Task: estimate the HSE06 on r²SCAN geometries result for a Ga atom (bonded to 4 O; 3.87 Å from the defect) at interstitial H (charge -1; as a hydroxyl; nearest metals Zn at 2.2 Å, Zn at 2.3 Å, Ga at 2.4 Å, In at 2.7 Å and In at 3.0 Å) in amorphous InGaZnO4 (remark: such values missed their lab check; a learned potential made the glass; it may ionize in a larger cell; metals trap two of the electrons, and in HSE06 such forms are almost never as stable as charge +1; includes a lasting rearrangement of the glass).
Answer: quadrupole coupling C_Q of ⁷¹Ga 14.5 MHz